Simulation summary

Q: What does GFN1-xTB (tight binding) give for Al5 As3 Ga1 P3 (P3m1) (+1% biaxial strain in the (0001) plane)?
A: The atomic volume is 22.0 Å3/atom.

Q: What does CHGNet 0.3.0 (machine-learned potential) give for Al3 Co1 (Pm-3m) (remark: without LO-TO splitting)?
A: The highest Γ-point phonon frequency is 350 cm-1.

Q: What does DFT-PBE give for La1 Na1 O6 Zr2 (Fm-3m)?
A: The ΔE relative to Imm2 is 122.4 meV atom⁻¹.

Task: estimate the HSEsol result for Ca1 Fe2 S4 (I41/amd).
Answer: largest atomic spin magnetic moment 1.267 Bohr magnetons

Task: estimate the DFT-PBEsol result for ZnO (P63mc).
Answer: mass density 5.702 g/cm^3, mean distance to the closest neighbouring atom 1.974 Å, a 3.227 Å, cell length c 21.02 Å and average of the 4 shortest interatomic distances from the O site 1.974 Å
In the lab, ZnO (zincite, P63mc) shows a density of 5.675 g/cm³ (298 K, theoretical, from X-ray diffraction).

Q: What does DFT (LDA) give for Al5 As6 In1 (P3m1) (+3.6% shear strain between [1-100] and [11-20])?
A: The hole effective mass (harmonic mean over directions) is 0.216 m₀.

Task: estimate the DFT-PBE result for ZnMnSe2 (R3m).
Answer: atomic volume 24.7 Å3/atom

Q: What does GLLB-SC give for Ga4 N6 Sc1 Y1 (Cm)?
A: The hole effective mass (harmonic mean over directions) is 1.558 m₀.